Calculated properties

With DFT-r2SCAN, we obtain for the (11-20) surface of Ti3Co4Ga in R-3m (remark: on (11−20), with the saddle 0.54 eV below the gas) a dissociative adsorption barrier of gas-phase H2O (r2SCAN) of 0.00 eV.
Calculations on LaGdCl6 in No. 146 with DFT-r2SCAN yield a shear modulus G of 3 GPa and an elastic modulus of 8 GPa.
Calculations on Mg24Zn7GeO32 in Pm-3m with DFT-r2SCAN yield a total magnetic moment per atom of 0.0 μB/atom.
With DFT-r2SCAN, we obtain for HgGa2Se2S2 in No. 5 a volume per atom of 24 Å³ per atom.
Calculations on Mg2TiO4 in No. 74 with DFT-HSE06 yield a theoretical energy gap of 5.2 eV.
Calculations on Zn3BeAlAsS4 in No. 4 with DFT-r2SCAN yield an E_form of -0.9 eV atom⁻¹.
With DFT-r2SCAN, we obtain for the (10-1) surface of Ta35WN18 in P1 a surface formation energy of 2.7 J m⁻².
With DFT-r2SCAN, we obtain for GdAg9Au17 in No. 44 (remark: the magnetic order is undecided) a total magnetic moment per atom of 0.0 μB/atom.
Calculations on a neutral Mo-site vacancy in VMoO5 in No. 85 with r²SCAN+rVV10 yield a vacancy-induced change in total magnetic moment of 0.00 Bohr magnetons.
With DFT-r2SCAN, we obtain for Hf3NbCo8 in No. 160 a largest atomic magnetic moment of 1.45 Bohr magnetons, a magnetization of 0.67 T, a modulus of the electron spin polarization P(EF) of 29 % and an E(lowest non-FM order) − E(FM) of 11 meV per magnetic atom.
Calculations on W7Re2 in No. 139 with DFT-r2SCAN yield a total magnetic moment per atom of 0.0 μB/atom.
Calculations on Sc2ZrGe3 in No. 63 with DFT-r2SCAN yield a shear modulus G of 65 GPa and an elastic modulus of 163 GPa.